Si-site Mo at the (110) twin boundary in NiSi (MnP structure type) (segregation site: most compressed Si, boundary area per solute atom = 0.68 nm²) was studied in r2SCAN (remark: not checked against measurements), where its segregation energy from substitutional solution in the NiSi bulk (negative when the solute is bound) equals -1.30 eV.